{"formula": "gas-phase reaction Ti(NEtMe)(OMe)3 → Ti(NEtMe)(OMe)2 + OMe", "xc": "r2SCAN-D4//PBE0-D3(BJ)", "remark": "not checked against measurements", "bond dissociation enthalpy (BDE) at 298 K [kJ/mol]": 396.4}
{"formula": "MoO(HCl)(NH)Cl3 on Mo/N-terminated β-Mo2N(001)", "xc": "rev-vdW-DF2", "remark": "this method missed its lab check; some starts fell apart, so it may be short-lived", "reaction energy of formation from solid molybdenum and the gases HCl, NH3, H2O and H2 [eV]": -5.24}
{"formula": "Ni2Si", "sg": "Pnma", "case": "(100) surface, outer planes as cut: Ni/Ni/Si/Si at depths of 0.0/0.6/0.9/1.2 Å, axes: 5.0 × 3.7 × 7.0 Å", "xc": "optB88-vdW//rev-vdW-DF2", "remark": "not checked against measurements", "E_surf [J/m²]": 1.81}
{"formula": "hydrolysis of the Ge-Ge bond in GeH2F-GeH3 (a cluster model of germanium) in aqueous solution", "case": "extra explicit H2O: 3, medium: pure water, path: associative, not the lowest found", "xc": "ωB97M-V/C-PCM//B3LYP-D4", "remark": "this method missed its lab check; rough, as a constrained structure stands in for a saddle; ωB97M-V's barriers for Ge and SiGe are far above those from measured etch rates", "Gibbs energy of activation at 25 °C taken as the largest increase from the reactants or any preceding minimum [kJ/mol]": 167.0}
{"formula": "the reaction B2* → 2 B* on Si-terminated tetragonal WSi2(112)", "xc": "optB88-vdW//rev-vdW-DF2", "remark": "not checked against measurements; an adsorbed atom has sunk below the surface", "Δ_rE for separately adsorbed species [eV]": 0.27}
{"formula": "Ge–La pair (neutral atoms, isolated)", "case": "unrestricted formalism, lowest electronic state obtained", "xc": "scalar-relativistic r2SCAN", "N_α − N_β at R = 0.7 Å": 5, "N_α − N_β at R = 0.8 Å": 1, "N_α − N_β at R = 0.9 Å": 1, "N_α − N_β at R = 1 Å": 1, "N_α − N_β at R = 1.1 Å": 1, "N_α − N_β at R = 1.2 Å": 1}
{"formula": "am-Ga2O3", "case": "mean spectrum of 8 random O atoms, defect-free quenched configuration #3, spectral broadening 1 eV, measured ZnO peak used as the energy calibration standard", "xc": "r2SCAN with half a core hole", "remark": "such values missed their lab check; a learned potential made the glass", "leading-edge position of the O K-edge XAS at σ_abs = 0.25 Mb [eV]": 532.86, "spectral centroid E_c of the oxygen K-edge absorption in the range 528 to 548 eV [eV]": 539.48, "O K-edge XAS peak position (1st of 2 peaks) [eV]": 534.9, "energy of the 2nd of 2 maxima in the oxygen K-edge X-ray absorption spectrum [eV]": 539.0}
{"formula": "GaAs (F-43m) with Si on 6.25% of the Ga sites (1.4×10²¹ cm⁻³)", "case": "periodic array of neutral dopants, at the undoped r2SCAN lattice, no spin-orbit coupling", "xc": "TASK on r2SCAN geometries", "remark": "not checked against measurements", "number of conduction-band electrons per donor": 1}
{"formula": "NiSi", "sg": "Pnma", "case": "(001) facet, outer planes as cut: Ni/Ni/Si/Si at depths of 0.0/0.7/1.3/2.2 Å, axes: 5.2 × 3.4 × 5.6 Å", "xc": "r2SCAN+rVV10//rev-vdW-DF2", "remark": "not checked against measurements", "E_surf (at mid-range chemical potentials) [J/m²]": 3.22}
{"formula": "Si", "sg": "Fd-3m", "case": "γ-line for a rigid shift of 1/2[1-10] on the (111) plane, shuffle-type slip, 2×10²⁰ e⁻/cm³ of free carriers", "xc": "DFT (r2SCAN)", "remark": "not checked against measurements", "unstable stacking fault energy γ_usf with relaxation only normal to the slip plane [mJ/m²]": 1780, "fractional slip displacement at the energy maximum, relaxed only along the plane normal": 0.5, "maximum restoring stress, relaxation along the plane normal only [GPa]": 15.72}
{"formula": "the reaction SiF3I* → SiF2I* + F* on Si-terminated C49-TiSi2(021) (axes a < c < b)", "xc": "harmonic transition-state theory on optB88-vdW//rev-vdW-DF2", "remark": "the same calculation in rev-vdW-DF2 missed its lab check on barriers; the path may rise further; only an estimate, as no saddle converged", "log10(k_f/s⁻¹) at 200 °C": 8.9, "log10(k_f/s⁻¹) at 300 °C": 9.5, "log10(k_f/s⁻¹) at 400 °C": 9.8, "reactive sticking coefficient at 300 °C (log10)": -3.6}
{"formula": "free-standing (001) slab of monoclinic (P21/c) ZrO2 with 6 cation layers", "case": "1 O replaced by NH on each surface per 27 Å² cell", "xc": "r2SCAN+rVV10", "remark": "not checked against measurements", "interlayer separation Δz between cation planes 1 and 2 (plane 1 at the surface, two-face average) [Å]": 2.636, "interlayer separation Δz between cation planes 2 and 3 (plane 1 at the surface, two-face average) [Å]": 2.650, "interlayer separation Δz between cation planes 3 and 4 (plane 1 at the surface, two-face average) [Å]": 2.645}
{"formula": "gaseous AsF3⁻", "case": "doublet, anion of: arsenic trifluoride", "xc": "ωB97X-D3(BJ)", "harmonic vibrational wavenumber (mode 1 of 6, in increasing order) [1/cm]": 88, "harmonic vibrational wavenumber (mode 2 of 6, in increasing order) [1/cm]": 206, "harmonic vibrational wavenumber (mode 3 of 6, in increasing order) [1/cm]": 315, "harmonic vibrational wavenumber (mode 4 of 6, in increasing order) [1/cm]": 411, "harmonic vibrational wavenumber (mode 5 of 6, in increasing order) [1/cm]": 428, "harmonic vibrational wavenumber (mode 6 of 6, in increasing order) [1/cm]": 631}
{"formula": "wurtzite-structure AlN containing 25 at.% zinc and 25 at.% zirconium relative to total cations", "case": "zero stress, one Al24Zn12Zr12N48 special quasirandom structure (SQS)", "xc": "DFT (r2SCAN)", "remark": "the same calculation in r2SCAN+rVV10 missed its lab check", "basal-plane high-frequency permittivity ε_∞,11, 3 ∥ c": 5.69, "ε_∞ parallel to c": 5.89}
{"formula": "B1 MgO", "case": "N_O defect, charge +1, spin 1, about D3d symmetry, nucleus: N with 6 Mg at 2.22 Å, part of the defect and with the most spin", "xc": "hybrid DFT (HSE06)", "smallest-magnitude principal value of the ¹⁴N hyperfine tensor [MHz]": -28.1, "¹⁴N A-tensor eigenvalue of intermediate magnitude [MHz]": 28.2, "¹⁴N HFC tensor principal value of greatest magnitude [MHz]": 28.2, "core spin-polarisation contribution to the ¹⁴N Fermi contact term [MHz]": -37.1}
{"formula": "Si-doped polar orthorhombic Hf0.5Zr0.5O2 (Pca2₁) with Si on 6.25% of cation sites", "case": "biaxially strained (-2%) (111) film, one Hf15Zr15Si2O64 special quasi-random supercell, monodomain state, direction 1 the long axis and direction 3 the polar axis, with P measured from fluorite", "xc": "DFT (PBEsol)", "remark": "not checked against measurements", "stiffness matrix element C44 [GPa]": 77, "stiffness matrix element C55 [GPa]": 39, "stiffness matrix element C66 [GPa]": 98}
{"formula": "a-InGaZnO4 (low density, 5.53 g/cc)", "case": "O atom (bonded to 1 Ga and 3 Zn at 1.91 to 2.27 Å), non-defective cell, melt-quench realization 8", "xc": "r2SCAN with semicore states", "remark": "such values missed their lab check; a learned potential made the glass; the sign means little, as η is near 1", "¹⁷O quadrupolar coupling constant C_Q [MHz]": 2.80}
{"formula": "α-cristobalite SiO2(101) with 4.9 single silanols per nm²", "case": "N atom (in C9H24HfN3O3; bonded to 2 C and Hf; one of 3 alike) of the adsorbed product of the step O-Hf(NEtMe)3* + O3 → O-Hf(NEtMe)2(NMeCHMe-OOOH)* (earlier: Hf(NEtMe)4 binds at O-H and loses NEtMe as HNEtMe), coverage 0.61 per nm²", "xc": "r2SCAN ΔSCF on r2SCAN+rVV10 geometries", "remark": "its lab check passed, but had no case like this; the product may have lower forms", "E_B(N 1s) (adsorbate-free surface E_vac = 0, calibrated to one experimental line) [eV]": 402.89}
{"formula": "amorphous mixed oxide of indium, gallium and zinc in the atomic proportions 2:1:2", "case": "O vacancy holding one H (charge 0; as H on metal; the missing O was bonded to 2 In and 1 Zn; nearest metals Zn at 1.8 Å, In at 2.1 Å, In at 2.4 Å, Zn at 2.9 Å and Ga at 3.6 Å)", "xc": "hybrid DFT (HSE06)", "remark": "not checked against measurements; a learned potential made the glass", "energy relative to the average of the states with one more and one fewer electron (positive means this form is never stable) [eV]": 1.12}
{"formula": "near-interface Si dangling bond with two O and one Si back-bonds at SiO2 on Si(110)", "case": "1.4 Å into the amorphous SiO2 from interface 1, total charge 0, reaction: Si-H + H2O → Si-OH + H2", "xc": "hybrid DFT (HSE06)", "remark": "one path at one site in one model; the products have a lower arrangement; not checked against measurements", "reverse activation energy [eV]": 1.77, "energy of the final state relative to the initial state [eV]": -0.03}
{"formula": "Cu", "sg": "Fm-3m", "case": "N_i defect", "xc": "r2SCAN + defect scattering theory", "Δρ_0/c in the dilute limit [μΩ cm per at.%]": 9.32}
{"formula": "zincite (ZnO)", "case": "Na_i defect, using elemental reference phases for the atomic chemical potentials", "xc": "hybrid DFT (HSE06)", "remark": "a lower state may be missing; not checked against measurements", "formation energy for E_F in the middle of the band gap [eV]": 0.18, "most stable charge state with the Fermi level at midgap [e]": 1, "charge-state +1 formation energy (E_F at the VB maximum) [eV]": -1.10}
{"formula": "the gas-phase dissociation Me2O → OCH3 + CH3", "case": "parent molecule: dimethyl ether", "xc": "B2GP-PLYP-D3(BJ)//ωB97X-D3(BJ)", "remark": "not checked against measurements", "bond dissociation energy at 0 K [eV]": 3.44}
{"formula": "amorphous WO3 with 4.1 OH per nm² (a model of tungsten's native oxide)", "case": "reaction pyridine → C5H4N* + H* (by C-H scission), 1.46 nm² cell", "xc": "r2SCAN+rVV10", "remark": "not checked against measurements; one patch of a glass that a learned potential made", "adsorbed-product state energy with respect to the isolated reactants [eV]": 0.41}